crystal & space group & method & formation enthalpy [eV per atom] \\
\hline
YFeZnGe$_2$ & P3m1 & r2SCAN & -0.33 \\
CaSiAs2S6 & P1 & r2SCAN & -0.71 \\
ScZr3N5 & P-1 & r2SCAN & -1.88 \\
CSb$_3$ & P321 & r²SCAN+rVV10 & 0.02 \\